DFT results

tetragonal P42/nmc Hf0.5Zr0.5O2 with Sr and Ta substituting 3.12% and 6.25% of the cations, respectively, zero pressure, one Zr15Hf14Ta2SrO64 SQS / HSE06 on r2SCAN+rVV10 geometries (remark: not checked against measurements; the tetragonal cell is distorted, and is tetragonal only on average) / calculated band gap (counting any defect levels): 5.31 eV